Simulation summary

crystal	symmetry	case	functional	refractive index at λ = 589 nm from the Bethe–Salpeter equation	expt.
ordered Mg₀.₂₅Zn₀.₇₅O	Cmmm, No. 65	-	HSE06+BSE	2.091	-
ordered Sc₀.₂₅Al₀.₇₅N	Amm2, No. 38	+1% biaxial strain parallel to (010)	G0W0+BSE	2.337	-
Mg3ZnO4	Cmmm	at 6 GPa	HSE06+BSE	1.893	-
AlB₂N₃	Cm, No. 8	-2% [100] uniaxial strain	HSE06+BSE	2.335	-
strontium hafnate	C2/m, No. 12	-	HSE06+BSE	1.980	-
IGZO	R3m, No. 160	at 10 GPa	G0W0+BSE	1.973	-
zinc thioaluminate	P4̄2m, No. 111	-	HSE06+BSE	2.410	-
K2GaInO4	P2/m	-	HSE06+BSE	1.991	-
strontium orthogermanate	P2₁/m, No. 11	at 4 GPa	HSE06+BSE	1.896	-
chalcopyrite zinc silicon nitride	-	at 15 GPa	HSE06+BSE	2.240	ZnSiN2 (Pna21): refractive index = 2.205 (film, at 676.4 nm, along c, TE max guided mode, assumed to be n_z)
ordered Sr₀.₅Ca₀.₅O	R3̄m, No. 166	-	G0W0+BSE	2.006	-
strontium stannate	Imma, No. 74	shear strain of +1.5% between the [010] and [100] directions	HSE06+BSE	2.055	-